Computed values

Zn2CoTeO6 (C2/c) by r2SCAN+U -> computed band gap 1.52 eV